DFT results

amorphous In-Ga oxide (In:Ga = 2:1), In atom (bonded to 6 O; 2.75 Å from the defect) at interstitial H (charge +1; as a hydroxyl; nearest metals In at 2.3 Å, In at 2.6 Å, In at 2.7 Å, In at 2.7 Å and Ga at 3.0 Å) | HSE06 on r2SCAN geometries (remark: such values missed their lab check, which had only other elements; a learned potential made the glass) | ¹¹⁵In C_Q 197 MHz
amorphous indium-zinc oxide (1:2 In:Zn), In atom (bonded to 6 O; 2.71 Å from the defect) at interstitial H (charge -1; as a hydroxyl; nearest metals Zn at 2.2 Å, Zn at 2.2 Å, Zn at 2.6 Å, In at 2.7 Å and In at 2.9 Å) | HSE06 on r2SCAN geometries (remark: such values missed their lab check, which had only other elements; a learned potential made the glass; it may ionize in a larger cell; metals trap two of the electrons, and in HSE06 such forms are almost never as stable as charge +1) | ¹¹⁵In C_Q 211 MHz
amorphous indium-zinc oxide (2:1 In:Zn), In atom (bonded to 5 O; to 6 O without the defect; 2.54 Å from the defect) at an O vacancy (charge +2; the missing O was bonded to 4 In; nearest metals In at 2.1 Å, In at 2.3 Å, In at 2.5 Å, In at 2.6 Å and In at 3.3 Å) | r²SCAN (remark: such values missed their lab check, which had only other elements; a learned potential made the glass) | ¹¹⁵In C_Q 276 MHz | quadrupolar asymmetry parameter ηQ 0.39
amorphous multicomponent oxide with In, Ga and Zn cations in a mole ratio of 2:1:3, In atom (bonded to 6 O at 2.08 to 2.48 Å), melt-quench model no. 6, without defects | LAK on r2SCAN geometries (remark: such values missed their lab check, which had only other elements; a learned potential made the glass) | ¹¹⁵In C_Q -206 MHz
amorphous indium-gallium oxide (1:1 In:Ga), In atom (bonded to 5 O; 2.66 Å from the defect) at interstitial H (charge +1; as a hydroxyl; nearest metals Ga at 2.4 Å, In at 2.6 Å, In at 2.6 Å, In at 2.7 Å and In at 2.9 Å) | HSE06 on r2SCAN geometries (remark: such values missed their lab check, which had only other elements; a learned potential made the glass) | ¹¹⁵In C_Q -218 MHz
amorphous In-Ga-Zn oxide (In:Ga:Zn = 3:2:1), In atom (bonded to 6 O; 3.31 Å from the defect) at interstitial H (charge +1; as a hydroxyl; nearest metals Ga at 2.5 Å, In at 2.6 Å, In at 2.8 Å, In at 3.1 Å and In at 3.3 Å) | r²SCAN (remark: such values missed their lab check, which had only other elements; a learned potential made the glass; the sign means little, as η is near 1) | ¹¹⁵In C_Q 228 MHz | quadrupolar asymmetry parameter ηQ 1
amorphous In-Zn oxide (In:Zn = 5:1), In atom (bonded to 5 O at 2.07 to 2.24 Å), defect-free, quenched sample 4 | r2SCAN with semicore states (remark: such values missed their lab check, which had only other elements; a learned potential made the glass) | ¹¹⁵In C_Q -240 MHz
amorphous multicomponent oxide with In, Ga and Zn cations in a mole ratio of 4:1:1, In atom (bonded to 6 O at 2.07 to 2.61 Å), melt-quench model no. 5, without defects | r2SCAN with semicore states (remark: such values missed their lab check, which had only other elements; a learned potential made the glass) | ¹¹⁵In C_Q -227 MHz
amorphous indium-gallium oxide (1:5 In:Ga), In atom (bonded to 6 O; 3.59 Å from the defect) at an O vacancy (charge +2; the missing O was bonded to 3 Ga; nearest metals Ga at 1.9 Å, Ga at 2.2 Å, Ga at 2.8 Å, Ga at 3.0 Å and Ga at 3.3 Å) | HSE06 on r2SCAN geometries (remark: such values missed their lab check, which had only other elements; a learned potential made the glass; includes a lasting rearrangement of the glass) | ¹¹⁵In C_Q -234 MHz
amorphous multicomponent oxide with In, Ga and Zn cations in a mole ratio of 5:1:3, In atom (bonded to 6 O; 2.62 Å from the defect) at two interstitial H from a split H2 (charge 0; as one H on metal and a hydroxyl; the metals nearest to either H are Zn at 1.7 Å, Zn at 2.0 Å, In at 2.5 Å, In at 2.6 Å and In at 2.6 Å) | r²SCAN (remark: such values missed their lab check, which had only other elements; a learned potential made the glass; the sign means little, as η is near 1) | ¹¹⁵In C_Q -189 MHz | quadrupolar asymmetry parameter ηQ 0.93
amorphous indium-zinc oxide (1:5 In:Zn), In atom (bonded to 4 O; to 5 O without the defect; 2.42 Å from the defect) at an O vacancy (charge +2; the missing O was bonded to 2 In and 2 Zn; nearest metals In at 2.4 Å, In at 2.5 Å, Zn at 2.6 Å, Zn at 2.6 Å and Zn at 3.4 Å) | LAK on r2SCAN geometries (remark: such values missed their lab check, which had only other elements; a learned potential made the glass) | ¹¹⁵In C_Q -286 MHz
amorphous indium-zinc oxide (1:1 In:Zn), In atom (bonded to 6 O; 3.31 Å from the defect) at interstitial H (charge -1; as a hydroxyl; nearest metals Zn at 2.3 Å, Zn at 2.5 Å, In at 2.8 Å, Zn at 3.3 Å and In at 3.3 Å) | HSE06 on r2SCAN geometries (remark: such values missed their lab check, which had only other elements; a learned potential made the glass; it may ionize in a larger cell; metals trap two of the electrons, and in HSE06 such forms are almost never as stable as charge +1) | ¹¹⁵In C_Q -89 MHz